Calculated properties

Crystal & Symmetry & Method & Electron density of states mass [m_e] & Effective density of conduction states at 300 K [per cm³] & Distance to the next conduction band of its spin [eV] & Hole mass [m_e] & Hole density of states mass [m_e] & Effective density of valence states at 300 K [per cm³] \\
\hline
Li12PuN6 & R-3 & r2SCAN meta-GGA & 13 & 1.2e+21 & 0.00 & 36 & 15 & 1.5e+21 \\